Computed values

r²SCAN+U run on rhombohedral Tc2NiMgO6 (#148) finished: calculated least direct gap = 1.95 eV